DFT results

formula; symmetry; system; functional; remark; result
4H-SiC; P63mc; Al on Si's site next to interstitial C, 4H polytype, charge -1, Cs symmetry, local vibrational mode: the 2nd highest of 2, in a phonon gap; RPBE at r2SCAN's lattice; its lab check passed, but had no case like this; harm. freq. 650 1/cm
OH-terminated α-cristobalite SiO2(101) with 4.9 single Si-OH groups per nm²; -; band of the scissor of NH2 bonded to Mo (one mode per cell) at the reacting site after the step O-MoCl4* + NH3 → O-MoCl3(NH2)* + HCl (earlier: MoCl5 binds at O-H and loses Cl as HCl), cell area 1.6 nm²; rev-vdW-DF2; "such values missed their lab check in r2SCAN+rVV10; the product may have lower forms"; harm. freq. 1499 1/cm
clean, 2×1-reconstructed (001) face of silicon; -; band of the P-H stretch of PH2 bonded to Si (2 modes per cell) at the reacting site after the step PH3(g) → PH2* + H* (at the two atoms of one dimer (bare Si and bare Si)), cell area 2.4 nm²; r2SCAN+rVV10; the product may have lower forms; "mean harmonic wavenumber weighted by IR intensity 2355 1/cm; 0→1 transition wavenumber (Morse oscillator estimate) 2262 1/cm; harmonic vibrational frequency upon H-to-D isotopic substitution 1692 1/cm"
m-hafnium oxide; -; Sc-H pair (Sc_Hf–H_i), charge 0, C1 symmetry, local vibrational mode: the highest of 3, mainly a stretch of O-H; PBEsol at r2SCAN's lattice; rough, as the stretch pulls hard on its neighbours; harm. freq. 3015 1/cm
(0001) surface of β-Si3N4 bearing 6.0 NH2 and 6.0 NH per square nanometer; -; "band of the bend of NH bonded to two Si (mixed with the antisymmetric Si-N stretch of NH bonded to two Si; one mode per cell) at the reacting site after the step N-H* + Hf(NEtMe)4 → N-Hf(NEtMe)3* + HNEtMe, cell area 1.5 nm²"; r2SCAN+rVV10; "such values missed their lab check in r2SCAN+rVV10; the product may have lower forms"; "harm. freq. 1155 1/cm; harmonic vibrational frequency upon H-to-D isotopic substitution 1044 1/cm"
wurtzite GaN; P63mc; Mn on Ga's site next to interstitial H, charge +1, Cs symmetry, local vibrational mode: the 2nd highest of 4, a bend or wag of H across its bond to N; r2SCAN; may lie within the host's longitudinal optical band; "harm. freq. 769 1/cm; ν̃_harm (¹⁴N → ¹⁵N at an N 1.02 Å from the defect H) 764 1/cm"
OH-terminated α-Al2O3(0001) with 15.3 bridging OH nm⁻²; -; gain peak (mostly the rock of CH3 bonded to N) in the infrared difference spectrum (after less before, reacting groups only, field normal to the surface, 20 cm-1 line width) of the step O-H* + SiMe2(NMe2)2 → O-SiMe2(NMe2)* + HNMe2, cell area 1.4 nm²; r2SCAN+rVV10; "such values missed their lab check in r2SCAN+rVV10; the product may have lower forms"; harm. freq. 1293 1/cm
diamond-cubic Ge; Fd-3m; N on Ge's site, at the measured lattice, charge -1, C3v symmetry, local vibrational mode: the only one, 2-fold degenerate; r2SCAN; may depend on the cell's size and k-points; "harm. freq. 560 1/cm; harmonic LVM frequency (defect nitrogen as ¹⁵N instead of ¹⁴N) 543 1/cm"
Mo(110) with no preadsorbed species; -; band of the antisymmetric deformation of CH3 bonded to C (2 modes per cell) at the reacting site after the step EtSH → SEt* + H* (EtSH dissociates at a bond to H), cell area 1.1 nm²; PBEsol; "such values missed their lab check in r2SCAN+rVV10; the product may have lower forms"; mean harmonic wavenumber weighted by IR intensity 1412 1/cm